DFT results

Formula & System & Theory & Remark & Equilibrium charge state with EF = E_VBM of GaN [e] & q (EF at GaN CBM) [e] \\
\hline
V_Ga + H near the interface of Al0.25Ga0.75N strained to the in-plane lattice of GaN(0001) & 4.2 Å into the Al0.25Ga0.75N from interface 1, the Ga face, (0001), of GaN against Al0.25Ga0.75N & TASK & one site in one model; shallow levels aren't counted; a broken-symmetry spin state & 1 & -2 \\
Ga vacancy-H complex in the near-interface region of SiO2 on polar faces of GaN & distance from interface 1 3.3 Å, within GaN, (0001) Ga-face in contact with SiO2 & HISS & one site in one model; shallow levels aren't counted; the defect moves or rebonds away from this site; a broken-symmetry spin state & 4 & -2 \\
substitutional C on the N site near the interface of Al2O3 on GaN(0001) & distance from interface 2 6.1 Å, within GaN, (000-1) N-face in contact with Al2O3 & HISS & one site in one model; shallow levels aren't counted & 1 & -1 \\
N vacancy close to the GaN(0001)/Al2SiO5 interface & 0.8 Å into the GaN from interface 2 (N-face (000-1) GaN against Al2SiO5), site bonded to 3 Ga + 1 Si & HSE06 hybrid DFT & one site in one model; shallow levels aren't counted; includes a wider rearrangement of the stack & 3 & 1 \\